Simulation summary

Within DFT (LDA), β1-AlCu3(110) in Fm-3m (6.2 Å thick film) (remark: doubtful: it includes the strain energy of another functional's geometry) is found to have a surface energy of 2.04 J/m².
Within MACE-MPA-0 (machine-learned potential), trigonal Hg2MgS2Se(11-20) in P3m1 (4.3 Å thick film) is found to have a surface energy of 0.13 J/m².
tetragonal intermetallic TiRu2(001) in I41/amd (11.7 Å thick film) was studied in DFT-PBEsol, where its work function equals 4.74 eV.
rhombohedral Al2As3Ga3P2(11-20) in R3m (6.0 Å thick film) was studied in SCAN, where its ionization potential equals 5.49 eV.
Within DFT-PBEsol, the (110) surface plane of tetragonal magnesium manganese nitride (MgMnN2) in I-42d (6.4 Å thick film) (remark: doubtful: the gap is so narrow that the bands may be crossed or inverted) is found to have a theoretical band gap of 0.04 eV.
The (11-20) surface plane of rhombohedral indium aluminum antimonide (InAlSb2) in R3m (9.1 Å thick film) was studied in DFT-PBEsol (remark: doubtful: it includes the strain energy of another functional's geometry), where its surface energy equals 0.51 J/m².
trigonal iron nickel telluride (FeNiTe2) in P-3m1 was studied in DFT-PBEsol, where its lattice constant a equals 3.891 Å, its lattice constant c equals 5.213 Å, its density equals 8.982 g/cm³, its mean distance to the nearest neighbour equals 2.576 Å and its shortest distance between two atoms equals 2.566 Å.
A freestanding sheet of monoclinic S7SeSn3Ti in Cm (number of layers: 1) was studied in DFT-HSE06, where its ionization potential equals 7.04 eV.